Computed values

Mg₁₀N₄SeS₃ (P1) by PET-OMAD-S (machine-learned potential) (remark: without LO-TO splitting) → highest-frequency Γ mode without LO–TO splitting 549 cm^-1
Ag2GeO3 (Cc) by SevenNet-l3i5 (machine-learned potential) (remark: without LO-TO splitting) → highest-frequency Γ mode without LO–TO splitting 725 cm^-1
Al₁₀WNb (P312) by PBEsol (remark: without LO-TO splitting) → highest-frequency Γ mode without LO–TO splitting 392 cm^-1
TiNiCu2 (P4/nmm) by MACE-MPA-0 (machine-learned potential) (remark: without LO-TO splitting) → highest-frequency Γ mode without LO–TO splitting 267 cm^-1
TiZr₂Ge (Cmcm) by PBEsol (remark: without LO-TO splitting) → highest-frequency Γ mode without LO–TO splitting 248 cm^-1
In4B3N2As5 (R3m) by PET-OMat-S (machine-learned potential) (remark: without LO-TO splitting) → highest-frequency Γ mode without LO–TO splitting 1043 cm^-1
AgLaSb (P6₃/mmc) by HSE06 (remark: without LO-TO splitting) → highest-frequency Γ mode without LO–TO splitting 150 cm^-1
Ni₇Fe (P-6m2) by PET-OMat-S (machine-learned potential) (remark: without LO-TO splitting) → highest-frequency Γ mode without LO–TO splitting 290 cm^-1
LiRh₇ (Fm-3m) by GFN1-xTB (tight binding) (remark: without LO-TO splitting) → highest-frequency Γ mode without LO–TO splitting 395 cm^-1
BiGaPt₂Zr₂ (I-42d) by PBEsol (remark: without LO-TO splitting) → highest-frequency Γ mode without LO–TO splitting 228 cm^-1
MoNbTi₂Si₄ (Pmmm) by MACE-MPA-0 (machine-learned potential) (remark: without LO-TO splitting) → highest-frequency Γ mode without LO–TO splitting 372 cm^-1
MnCaCl₆ (R-3) by PET-OMat-S (machine-learned potential) (remark: without LO-TO splitting) → highest-frequency Γ mode without LO–TO splitting 298 cm^-1
MoPd9Au2 (I4/mmm) by MACE-MPA-0 (machine-learned potential) (remark: without LO-TO splitting) → highest-frequency Γ mode without LO–TO splitting 212 cm^-1
TaLa₂SrO₆ (R-3) by SevenNet-l3i5 (machine-learned potential) (remark: without LO-TO splitting) → highest-frequency Γ mode without LO–TO splitting 578 cm^-1
AtIBr₂ (Cmc2₁) by rVV10 (remark: without LO-TO splitting) → highest-frequency Γ mode without LO–TO splitting 146 cm^-1
Ca2SbI (P3m1) by PET-OMat-S+D3(BJ) (machine-learned potential) (remark: without LO-TO splitting) → highest-frequency Γ mode without LO–TO splitting 218 cm^-1